Compound; System; Functional; Remark; Ga 2p core-level binding energy shift relative to the Ga average in the defect-free film [eV]
a-GaZnO (Ga:Zn = 2:1); "Ga atom (with a share of the trapped electrons; neighbours O at 1.90, 1.90 and 1.92 Å; nearest metal Ga at 2.46 Å; 3.9 Å from the defect) at an O vacancy holding one H (charge -1; as H on metal; the missing O was bonded to 2 Ga and 1 Zn; nearest metals Ga at 1.6 Å, Zn at 1.8 Å, Ga at 3.1 Å, Zn at 3.4 Å and Ga at 3.5 Å)"; r²SCAN ΔSCF; "not checked against measurements; a learned potential made the glass; metals trap two of the electrons; without the cell's charged background, about 0.2 eV higher per unit of positive charge"; -0.59
Ga2O3 in the amorphous phase; "Ga atom (neighbours O at 1.89, 1.92, 1.93 and 2.17 Å; H at 1.59 Å; nearest metal Ga at 2.93 Å; 1.59 Å from the defect) at an O vacancy holding one H (charge -1; as H on metal; the missing O was bonded to 3 Ga; nearest metals Ga at 1.4 Å, Ga at 1.5 Å, Ga at 2.6 Å, Ga at 2.8 Å and Ga at 3.4 Å)"; HSE06 ΔSCF on r²SCAN geometries; "not checked against measurements; a learned potential made the glass; the structure isn't a minimum in HSE06; metals trap two of the electrons; without the cell's charged background, about 0.2 eV higher per unit of positive charge"; -0.26
amorphous InGaZnO4 of low density (5.53 g/cm³); "Ga atom (neighbours O at 1.83, 1.90 and 1.95 Å; H at 1.54 Å; nearest metal Ga at 2.71 Å; 1.54 Å from the defect) at interstitial H (charge -1; as H on metal; nearest metals Ga at 1.5 Å, Ga at 2.7 Å, Ga at 2.8 Å, Ga at 3.2 Å and Zn at 3.3 Å)"; r²SCAN ΔSCF; "not checked against measurements; a learned potential made the glass; usually not the lowest form at this charge; includes a lasting rearrangement of the glass; without the cell's charged background, about 0.2 eV higher per unit of positive charge"; 0.12
a-InGaO (In:Ga = 1:5); "Ga atom (with a share of the trapped electrons; neighbours O at 1.93, 1.96 and 2.00 Å; nearest metal Ga at 2.62 Å; 1.3 Å from the defect) at an O vacancy (charge 0; the missing O was bonded to 1 In and 2 Ga; nearest metals Ga at 1.3 Å, Ga at 1.4 Å, In at 2.6 Å, Ga at 3.3 Å and In at 3.7 Å)"; HSE06 ΔSCF on r²SCAN geometries; "not checked against measurements; a learned potential made the glass"; -0.27